DFT results

Sc2SnGeSb2Te8 in Pm
functional: LAK
remark: doubtful: it includes the strain energy of another functional's geometry
ScSnSbTe₄–ScGeSbTe₄ mixing energy (R3m endmembers as reference): 1.204 meV per atom